{"formula": "clean ruthenium (0001) surface", "case": "full inhibitor layer of benzenethiol (bound by PhSH → C6H5S* + ½ H2), 1.57 nm² periodic slab, molecular surface concentration 1.9 nm⁻²", "xc": "r2SCAN+rVV10", "work function Φ [eV]": 3.79}
{"formula": "methylated amorphous SiO2 (a model of SiOCH), with 2.8 Si-CH3 and 1.4 OH per nm²", "case": "reaction O-H* + SiH(NMe2)3 → O-SiH(NMe2)2* + HNMe2 (SiH(NMe2)3 = tris(dimethylamino)silane), 1.45 nm² cell", "xc": "r2SCAN+rVV10", "remark": "not checked against measurements; one patch of a glass that a learned potential made; the slab may have a lower form", "reaction energy from the separated reactants to the adsorbed products [eV]": -1.38, "desorption energy of the gaseous by-product [eV]": 0.35}
{"formula": "a-HfO₂ with an OH site density of 6.7 sites/nm²", "case": "reaction O-H* + Hf(NMe2)4 → O-Hf(NMe2)3* + HNMe2 (Hf(NMe2)4 = tetrakis(dimethylamido)hafnium) at a full inhibitor layer of 1,2-ethanedithiol (bound by ethanedithiol + OH* → C2H5S2* + H2O; 3.3 per nm²), less one molecule per cell,, supercell area of 1.19 nm²", "xc": "rev-vdW-DF2//r2SCAN+rVV10", "remark": "not checked against measurements; from a constrained structure, not a true saddle; one patch of a glass that a learned potential made", "transition-state level, with the zero of energy at the separated reactants [eV]": -1.31, "TS energy on the inhibited surface relative to that on the uninhibited surface, each at its best site [eV]": 0.36}
{"formula": "clean TiN(100)", "case": "reaction Y(MeCp)3 → C18H20Y* + H* (by C-H scission, on the surface's metal atoms; Y(MeCp)3 = tris(methylcyclopentadienyl)yttrium) at a full inhibitor layer of butanethiol (bound by BuSH → C4H9S* + ½ H2; 5.6 per nm²), 10 Pa gas pressure, 1.78 nm² cell", "xc": "transition-state theory on rev-vdW-DF2//r2SCAN+rVV10", "remark": "not checked against measurements; from a constrained structure, not a true saddle; its electronic state is in doubt; the final products' energy is unknown; the inhibitors move aside, over an unknown barrier; the reference layer relaxed to a lower form; with estimated vibrations", "common logarithm of the net per-site reaction rate in s⁻¹ at 150 °C, competition from other reactions ignored": -61.1, "common logarithm of the net per-site reaction rate in s⁻¹ at 250 °C, competition from other reactions ignored": -49.7, "common logarithm of the net per-site reaction rate in s⁻¹ at 350 °C, competition from other reactions ignored": -41.8}
{"formula": "clean copper (111) surface", "case": "reaction [C6H6N]* + SiH3(NSi2H6) → NSi2H6* + [C6H6N]SiH3 at a full inhibitor layer of aniline (bound by aniline → C6H6N* + ½ H2; 5.4 per nm²), supercell area of 1.48 nm²", "xc": "optB88-vdW//r2SCAN+rVV10", "remark": "not checked against measurements; a surface atom is drawn up, over an unknown barrier; an inhibitor lifts off the surface, over an unknown barrier; from a constrained structure, not a true saddle", "transition-state level, with the zero of energy at the separated reactants [eV]": 1.79, "ΔE‡ (from the adsorbed state) [eV]": 2.28}
{"formula": "a-Al₂O₃ with an OH site density of 7.2 sites/nm²", "case": "reaction C7H5O2* + H* → PhCOOH at a full inhibitor layer of benzoic acid (bound by PhCOOH + OH* → C7H5O2* + H2O; 4.5 per nm²), supercell area of 1.11 nm²", "xc": "optB88-vdW//r2SCAN+rVV10", "remark": "r2SCAN+rVV10 missed its lab check on layers' densities and losses; one patch of a glass that a learned potential made; the saddle may be that of another motion; the slab has a lower form", "activation barrier [eV]": 1.20}
{"formula": "bare W(110)", "case": "MoF6 adsorbed on a full inhibitor layer of butanal (bound by butanal → C4H7O* + ½ H2; 4.0 per nm²), less one molecule per cell,, 1.48 nm² cell", "xc": "rev-vdW-DF2//r2SCAN+rVV10", "remark": "not checked against measurements", "non-dissociative adsorption energy (negative if bound) [eV]": -2.55}
{"formula": "clean molybdenum (110) surface", "case": "tris(tert-butoxy)(hydroxy)silane adsorbed on a full inhibitor layer of butanethiol (bound by BuSH → C4H9S* + ½ H2; 5.9 per nm²), 10 Pa gas pressure, 1.54 nm² cell", "xc": "transition-state theory on r2SCAN+rVV10", "remark": "not checked against measurements; with estimated vibrations", "log10 θeq of the intact molecule at 250 °C, neglecting reactions": -10.4}
{"formula": "a-Si₃N₄ with 4.3 NH₂/nm² and 4.3 NH/nm²", "case": "HfCl4 adsorbed on a full inhibitor layer of pinacolborane (bound by HBpin + H* → BC6H12O2* + H2; 1.7 per nm²), less one molecule per cell,, supercell area of 1.16 nm²", "xc": "transition-state theory on HSE06-D3(BJ)//r2SCAN+rVV10", "remark": "not checked against measurements; one patch of a glass that a learned potential made; the slab has a lower form; with estimated vibrations", "Arrhenius E_des for intact molecular desorption at 250 °C [eV]": 2.32, "common logarithm of k_des in s⁻¹ for the molecularly adsorbed species leaving intact at 150 °C": -8.4, "common logarithm of k_des in s⁻¹ for the molecularly adsorbed species leaving intact at 250 °C": -3.2, "common logarithm of k_des in s⁻¹ for the molecularly adsorbed species leaving intact at 350 °C": 0.4}
{"formula": "H-terminated Si₀.₅Ge₀.₅(100)-(2×1) (one H per dimer atom)", "case": "reaction Ge-H* + Si3H8 → Ge-SiH2(SiH3)* + SiH4, supercell area of 1.22 nm²", "xc": "optB88-vdW//r2SCAN+rVV10", "remark": "r2SCAN+rVV10 missed its lab check on barriers; one random arrangement of the alloy", "ΔE‡ (from the adsorbed state) [eV]": 1.88, "transition-state level, with the zero of energy at the separated reactants [eV]": 1.28}
{"formula": "bare C54 TiSi₂(001) surface", "case": "reaction [C2H5O]* + MoCl5 → Cl* + [C2H5O]MoCl4* at a full inhibitor layer of ethanol (bound by EtOH → C2H5O* + H*; 5.1 per nm²), less one molecule per cell,, 10 Pa gas pressure, 1.57 nm² cell", "xc": "transition-state theory on r2SCAN+rVV10", "remark": "not checked against measurements; from a constrained structure, not a true saddle; the slab has a lower form; with estimated vibrations", "lg(A/s⁻¹) for the forward reaction of the adsorbed reactant, T = 400 °C": 13.2, "log k (base 10, k in s⁻¹) for the surface reaction from the adsorbed state at 400 °C": 4.3}
{"formula": "amorphous WO3 with 4.1 OH per nm² (a model of tungsten's native oxide), carrying the product of O-H* + Mo(cht)(CO)3 → O-Mo(CO)3(cht·H)*", "case": "H2 adsorbed, supercell area of 1.46 nm²", "xc": "transition-state theory on rev-vdW-DF2//r2SCAN+rVV10", "remark": "not checked against measurements; one patch of a glass that a learned potential made; the precursor's own reaction is doubtful", "Arrhenius E_des for intact molecular desorption at 250 °C [eV]": 0.01, "common logarithm of k_des in s⁻¹ for the molecularly adsorbed species leaving intact at 150 °C": 12.3, "common logarithm of k_des in s⁻¹ for the molecularly adsorbed species leaving intact at 250 °C": 12.3, "common logarithm of k_des in s⁻¹ for the molecularly adsorbed species leaving intact at 350 °C": 12.3, "common logarithm of k_des in s⁻¹ for the molecularly adsorbed species leaving intact at 450 °C": 12.3}